DFT results

Formula, Space group, System, Functional, Remark, Result
YSc2InN, "P4/mmm, #123", -, r2SCAN+rVV10, doubtful: it includes the strain energy of another functional's geometry, enthalpy of mixing ΔH_mix from the Pm-3m end members Sc3InN and Y3InN 29.78 meV/atom
La3ZnN, -, "thin film exposing the (11-20) face, film thickness ~11 Å, plane indexed on the ordered lattice", PBEsol+SOC, -, E_vac − EF 2.3 eV
Ca2RuZn3, "R-3m, #166", -, DFT-r2SCAN, -, lattice constant a 5.436 Å; lattice parameter c 13.07 Å
TaNb2W4Cr, "C2/m, #12", -, DFT-r2SCAN, -, cell volume per atom 16 Å^3/atom